DFT results

crystal  space group  system  theory  result
indium(II) sulfide (InS)  -  neutral In vacancy in a sheet, simulation box of 36 atoms  DFT (PBE)  highest spin magnetic moment among all atomic sites 0.062 μB
magnesium germanium nitride (MgGeN₂)  P3m1  (112̄0) slab, 9.6 Å thick film  DFT (PBEsol)  E_surf 1.16 J/m^2